Computed values

crystal, space group, case, measured, method, remark, result
β-silicon nitride, "P63/m, No. 176", "Ti_{i} center, net spin 1 μB at charge -1 and 0 μB at charge -2", -, r2SCAN, one charge is never the lowest (negative U); this method missed its lab check, (-2/-1) level relative to the valence band maximum 4.01 eV; (-2/-1) level's depth below the conduction band minimum 0.98 eV
orthorhombic GeAsSe, "Pnna, No. 52", Cl_{i} center, -, HSE06, a lower state may be missing; this method missed its lab check, (-1/+1) level relative to the valence band maximum 1.43 eV; (-1/+1) level's depth below the conduction band minimum 0.88 eV
OH occupying one Se site in an unsupported 1T-phase SnSe2 monolayer, -, -, -, dielectric-dependent range-separated hybrid r2SCAN, "a shallow level, mostly set by the cell's size; depends on the cell's size; such values missed their lab check", (0/+1) level relative to the valence band maximum 1.61 eV; (0/+1) level's depth below the conduction band minimum 0.75 eV; ε(+1/0) − E_vac -5.44 eV
excess Sb atom dissolved in porous OSG (SiCOH) at two methyl groups per three Si, -, mean over cells' lowest sites, -, HSE06 on r2SCAN geometries, not checked against measurements; the glass is a bond-switching model, (+1/+2) level relative to the valence band maximum 0.96 eV; (0/+1) level relative to the valence band maximum 3.06 eV; (-1/0) level relative to the valence band maximum 5.49 eV
monoclinic B4C (boron carbide), "Cm, No. 8", Co_{i} center, -, HSE06, a lower state may be missing; less sure for a partly filled d or f shell; the host's gap may be too narrow; this method missed its lab check, (+1/+2) level relative to the valence band maximum 0.60 eV; (+1/+2) level's depth below the conduction band minimum 3.20 eV; (0/+1) level relative to the valence band maximum 1.70 eV; (0/+1) level's depth below the conduction band minimum 2.09 eV; (-1/0) level relative to the valence band maximum 2.70 eV; (-1/0) level's depth below the conduction band minimum 1.10 eV
interstitial O in amorphous In-Ga-Zn-O with an In:Ga:Zn atomic ratio of 2:1:1, -, "at a site where it rests at charge 0 as a peroxide ion, with O bonded to In at 2.25 Å, In at 2.27 Å, In at 2.28 Å, and O bonded to In at 2.15 Å, In at 2.59 Å", -, HSE06, "a learned potential made the glass; not checked against measurements, and a related check on crystals missed; one site in one model", (-2/0) level relative to the valence band maximum 1.23 eV
magnesium aluminate spinel, "Fd-3m, No. 227", Cu_{Al} center, -, DD-RSH-CAM, less sure for a partly filled d or f shell; the host's gap may be too wide; this method missed its lab check, (0/+1) level relative to the valence band maximum 1.45 eV; (0/+1) level's depth below the conduction band minimum 7.78 eV; (-1/0) level relative to the valence band maximum 3.79 eV; (-1/0) level's depth below the conduction band minimum 5.45 eV; (-2/-1) level relative to the valence band maximum 7.83 eV; (-2/-1) level's depth below the conduction band minimum 1.41 eV
free-standing single layer of 2H-WTe2 with one W atom removed, -, -, -, HSE06, such values missed their lab check, (0/+1) level relative to the valence band maximum 0.16 eV; (0/+1) level's depth below the conduction band minimum 1.36 eV; ε(+1/0) − E_vac -4.83 eV; (-1/0) level relative to the valence band maximum 0.85 eV; (-1/0) level's depth below the conduction band minimum 0.68 eV; ε(0/-1) − E_vac -4.15 eV
single interstitial Mg atom in a-Si2N2O, -, mean over cells' lowest sites, -, DD-PBE0 on r2SCAN geometries, not checked against measurements; a learned potential made the glass; the guest binds to a flaw of the glass in some cells, (0/+2) level relative to the valence band maximum 2.71 eV
α-quartz silica, -, "Hf_{Si}-H_{i} associate, net spin 1 μB at charge 0 and 0 μB at charge -1, in a metastable form at charge 0", -, HSE06, one charge is never the lowest (negative U), (-1/0) level relative to the valence band maximum 3.95 eV; (-1/0) level's depth below the conduction band minimum 3.87 eV
diamond cubic Si, Fd-3m, "interstitial Nb, in its lowest form at each charge", "Si (Fd-3m): defect level above the valence band 0.62 eV (for Nb, donor, interstitial)", r2SCAN, the spin is unsure, "(0/+1) level relative to the valence band maximum 0.32 eV; ∂(ε(+1/0) − E_VBM)/∂P -15 meV/GPa; pressure dependence of the (+1/0) level depth below EC, d(EC − ET)/dP -2 meV/GPa"
4H-silicon carbide, -, "Rh_{C} center, on the 2a site with 4 Si neighbours at a mean 1.89 Å", -, HSE06, less sure for a partly filled d or f shell; a charge may not be stable; the host's gap may be too narrow, (0/+1) level relative to the valence band maximum 2.46 eV; (0/+1) level's depth below the conduction band minimum 0.68 eV; (-1/0) level relative to the valence band maximum 2.58 eV; (-1/0) level's depth below the conduction band minimum 0.56 eV